Ca3Si9B36C (R3m) | r2SCAN | cell volume per atom: 10.0 Å^3/atom
trigonal SnGeTe$_3$ (P$\bar{3}$1m, #162) | Boltzmann equation in r²SCAN+rVV10 (remark: without scattering by electrons; metallic, and in good metals electrons carry most of the heat; the lattice part leaves out scattering by electrons, so may be too high) | max/min LTC anisotropy at room temperature (DFT-r2SCAN + BTE): 2.43 | worst-direction phonon thermal conductivity k$_{ph}$ at room temperature (Boltzmann transport, r2SCAN): 0.93 W m-1 K-1 | mean phonon thermal conductivity κ$_{ph}$ at room temperature calculated using r2SCAN with van der Waals corrections: 1.8 W m-1 K-1
monoclinic Ag$_2$CdSiTeS$_3$ (Cm, #8) | PBEsol, with HSE06's band energies | μ$_p$ along the axis of maximum hole mobility, from full matrix elements: 39 cm2/V·s | absolute value of the Seebeck coefficient S at p = 10¹⁸ cm⁻³ (p-type, same model): 550 μV/K | hole density-of-states effective mass (HSE06 bands): 1.82 m_e | μ(m*$_{DOS}$/m$_0$)^(3/2) for electrons: 35 cm2/V·s | hole weighted mobility μ$_w$ (mobility × DOS mass^(3/2)): 52 cm2/V·s | ambipolar mobility: 39.9 cm2/V·s
hexagonal CaZnSi (P6$_3$/mmc, #194) | r2SCAN | lowest principal value of ρ$_e$-ph at room temperature from the r2SCAN functional: 41.06 μΩ-cm